Computed values

Q: What does DFT-HSE06 give for Vac_Al in theta-alumina (4i position, fractional coordinates 0.09, 0, 0.3)?
A: The transition level above valence band (-2/-3) is 1.97 eV and the transition level below conduction band (-2/-3) is 4.61 eV.

Q: What does DFT-HSE06 give for Hg on Mg's site in Mg3HgS4 (P-43m)?
A: The transition level above valence band (+2/0) is 0.47 eV and the transition level below conduction band (+2/0) is 2.50 eV.

Task: estimate the DFT-HSE06 result for N on S's site in Ag2TeS3 (Cc) (site 4a at 0.23 0.23 0.1).
Answer: transition level above valence band (+2/+1) 0.24 eV, transition level below conduction band (+2/+1) 2.03 eV, transition level above valence band (+1/0) 0.62 eV, transition level below conduction band (+1/0) 1.66 eV, transition level above valence band (0/-1) 0.69 eV and transition level below conduction band (0/-1) 1.58 eV

Q: What does r2SCAN+rVV10 with HSE06 band edges give for F_Se in HgMg2Se3 (Cc) (site 4a: 0.37 0.09 0.12)?
A: The transition level above valence band (+1/-1) is 1.53 eV and the transition level below conduction band (+1/-1) is 0.67 eV.

Task: estimate the DFT-HSE06 result for Vac_Ge in pyroxene ZnCaGe2O6.
Answer: transition level above valence band (+2/0) 1.18 eV, transition level below conduction band (+2/0) 3.32 eV, transition level above valence band (0/-1) 2.29 eV and transition level below conduction band (0/-1) 2.22 eV

Q: What does DFT-HSE06 give for O on N's site next to interstitial H in wurtzite AlN (P63mc) (remark: at or just beyond a band edge in HSE06)?
A: The transition level above valence band (0/-2) is 5.65 eV and the transition level below conduction band (0/-2) is -0.05 eV.

Task: estimate the r2SCAN+rVV10 with HSE06 band edges result for Sn_Bi in Bi2Se2S (Pnma) (Wyckoff 4c, x = 0.01, y = 0.25, z = 0.17) (remark: further charges may be stable).
Answer: transition level above valence band (+1/-1) 0.67 eV and transition level below conduction band (+1/-1) 0.87 eV

Q: What does r2SCAN+rVV10 with HSE06 band edges give for Sr on Ag's site in Ag2GeTe2S (Cmc21)?
A: The transition level above valence band (+1/0) is 0.45 eV, the transition level below conduction band (+1/0) is 0.23 eV, the transition level above valence band (0/-1) is 0.46 eV and the transition level below conduction band (0/-1) is 0.22 eV.

Q: What does DFT-HSE06 give for O_i in ringwoodite (magnesium orthosilicate) (remark: further charges may be stable)?
A: The transition level above valence band (+1/0) is 0.86 eV, the transition level below conduction band (+1/0) is 6.13 eV, the transition level above valence band (0/-2) is 4.72 eV and the transition level below conduction band (0/-2) is 2.26 eV.

Q: What does DFT-HSE06 give for Rb_i in PaRbS3 (Pm-3m) (remark: further charges may be stable)?
A: The transition level above valence band (+1/0) is 1.55 eV and the transition level below conduction band (+1/0) is 0.58 eV.

Task: estimate the r2SCAN with HSE06 band edges result for Co_Zr in ZrInCuSe3 (Cmcm) (remark: further charges may be stable).
Answer: transition level above valence band (-2/-3) 0.46 eV and transition level below conduction band (-2/-3) 0.33 eV

Q: What does r2SCAN with HSE06 band edges give for Vac_Ba in Zr3Ba4O10 (I4/mmm) (4e (0, 0, 0.3)) (remark: further charges may be stable)?
A: The transition level above valence band (+2/-1) is 0.30 eV, the transition level below conduction band (+2/-1) is 4.38 eV, the transition level above valence band (-1/-2) is 0.86 eV and the transition level below conduction band (-1/-2) is 3.83 eV.

Q: What does DFT-HSE06 give for Vac_O in scandium tungstate (Sc2W3O12) (Pbcn) (8d site (0.24, 0.32, 0.49))?
A: The transition level above valence band (+2/+1) is 3.54 eV, the transition level below conduction band (+2/+1) is 2.21 eV, the transition level above valence band (+1/0) is 3.74 eV and the transition level below conduction band (+1/0) is 2.01 eV.

Q: What does DFT-HSE06 give for O_Cl in calcium hydroxychloride (Ca(OH)Cl) (P63mc) (remark: further charges may be stable)?
A: The transition level above valence band (0/-1) is 2.45 eV and the transition level below conduction band (0/-1) is 4.45 eV.

Task: estimate the DD-RSH-CAM result for Vac_O in Hf3Sr2O8 (C2/m) (4i position, fractional coordinates 0.4, 0, 0.54) (remark: further charges may be stable).
Answer: transition level above valence band (+2/+1) 4.58 eV, transition level below conduction band (+2/+1) 3.06 eV, transition level above valence band (+1/0) 5.44 eV and transition level below conduction band (+1/0) 2.20 eV

Task: estimate the DFT-HSE06 result for Li_Cd in AlCdSbTe (R3m).
Answer: transition level above valence band (0/-1) 0.05 eV and transition level below conduction band (0/-1) 1.73 eV

Q: What does DD-RSH-CAM give for Sb_N in wurtzite-derived Mg2SbN3 (8b position, fractional coordinates 0.16, 0.17, 0.39) (remark: further charges may be stable)?
A: The transition level above valence band (+1/0) is 1.78 eV and the transition level below conduction band (+1/0) is 1.55 eV.

Q: What does DFT-HSE06 give for Vac_Ag in Ga2CuAgTe2Se2 (C2)?
A: The transition level above valence band (0/-1) is 0.04 eV and the transition level below conduction band (0/-1) is 1.15 eV.

Task: estimate the DFT-HSE06 result for Gd_Zn in Ga3ZnON3 (P1) (site 1a: 0.66 0.84 0.75) (remark: further charges may be stable; 4f levels left out).
Answer: transition level above valence band (+1/0) 2.58 eV and transition level below conduction band (+1/0) 0.03 eV

Q: What does DD-RSH-CAM give for Cu_Mg in Cu2Mg2Sr3As4 (P-3m1)?
A: The transition level above valence band (0/-1) is 0.02 eV and the transition level below conduction band (0/-1) is 1.12 eV.

Q: What does r2SCAN with HSE06 band edges give for Vac_O in TaSmNaKO5 (P4/nmm) (8j site at (0.02, 0.02, 0.67)) (remark: further charges may be stable; 4f levels left out)?
A: The transition level above valence band (+2/+1) is 3.78 eV, the transition level below conduction band (+2/+1) is 1.30 eV, the transition level above valence band (+1/0) is 3.83 eV and the transition level below conduction band (+1/0) is 1.25 eV.

Task: estimate the DFT-r2SCAN result for Si on Sc's site next to a vacancy of Sc in cubic Sc2O3 (Ia-3) (remark: the host may rearrange around Si_Sc–v_Sc(+2); the host may rearrange around Si_Sc–v_Sc(+1)).
Answer: transition level above valence band (+2/+1) 0.06 eV

Q: What does DD-RSH-CAM give for Mg_Y in yttrium carbodiimide (Y2(CN2)3) (R-3c) (remark: further charges may be stable)?
A: The transition level above valence band (0/-1) is 1.64 eV and the transition level below conduction band (0/-1) is 5.10 eV.

Q: What does r2SCAN with HSE06 band edges give for Mg_Y in A-type yttrium oxide (P-3m1) (remark: further charges may be stable)?
A: The transition level above valence band (0/-1) is 1.01 eV and the transition level below conduction band (0/-1) is 4.73 eV.